Calculated properties

* rhombohedral TlCu$_3$In$_6$SiTe$_{13}$ (R3), (10$\bar{1}$1) surface plane: r²SCAN+rVV10 (remark: may be polar) surface energy 0.46 J/m2
* orthorhombic selenium dioxide (SeO$_2$) (P2$_1$2$_1$2$_1$), (201) surface plane: r²SCAN+rVV10 surface energy 0.30 J/m2
* tetragonal Ta$_2$VRe$_2$ (I4/mmm), (103) surface plane: r²SCAN surface energy 3.43 J/m2
* tetragonal Ga$_3$AlSb$_2$As$_2$ (P$\bar{4}$m2), (100) surface plane: r²SCAN+rVV10 surface energy 0.76 J/m2
* orthorhombic yttrium fluoride, (121) surface plane: r²SCAN surface energy 0.85 J/m2
* orthorhombic LiY$_2$Mg$_2$AlB$_{12}$ (Pmc2$_1$), (111) surface plane: r²SCAN surface energy 2.12 J/m2
* tetragonal FeCoNi$_2$ (P4$_2$/mmc), (112) surface plane: r²SCAN surface energy 2.37 J/m2
* Zn2SnON2 (I-4m2), (116) surface: r²SCAN surface energy 1.51 J/m2
* trigonal SrSnTeO$_6$ (P312), (0001) surface plane: r²SCAN (remark: may be polar) surface energy 2.09 J/m2
* orthorhombic GdBiCr$_2$O$_6$ (Pmn2$_1$), (110) surface plane: r²SCAN surface energy 1.41 J/m2
* rhombohedral zinc nitrate (Zn(NO$_3$)$_2$) (R$\bar{3}$), (0001) surface plane: r²SCAN+rVV10 surface energy 0.14 J/m2
* monoclinic Y$_2$Mo$_4$O$_{15}$ (P2$_1$/c), (011) surface plane: r²SCAN surface energy 0.53 J/m2